Simulation summary

Q: What does SevenNet-l3i5 (machine-learned potential) give for F6KNaZn2 in Fm-3m (remark: doubtful: the cell and its end members may not have kept one structure)?
A: The energy relative to the composition-weighted average of KZnF3 and NaZnF3 in their Pm-3m forms is 2.402 meV per atom.